Formula  Space group  Case  Functional  Result
AuScO2  P63/mmc  -  DFT (r2SCAN)  hydrogenic donor binding energy 73.3 meV; aB* of a hydrogen-like donor 7.0 Å; ε_static (point-charge screening) 13.4
TlSr2OsMo2O12  C2/c  -  DFT (r2SCAN)  G 21 GPa; Young's modulus (Y) 54 GPa
Y2VO4(PO4)  I-4m2  -  DFT (r2SCAN)  G 57 GPa; Young's modulus (Y) 150 GPa
Rb2CuP  Cmcm  -  r2SCAN+rVV10  total magnetic moment per atom 0.00 μ_B/atom
Y3Sc3MoSb2  P-62m  (0001) slab  DFT (r2SCAN)  surface formation energy 1.31 J m-2
ScPt4Al  I4/mmm  -  DFT (r2SCAN)  G 91 GPa; Young's modulus (Y) 238 GPa
BaIr2O6  P2_1/m  -  DFT (r2SCAN)  enthalpy of formation -1.36 eV/atom
WO3  Pmn2_1  -  r2SCAN+U  G 63 GPa; Young's modulus (Y) 163 GPa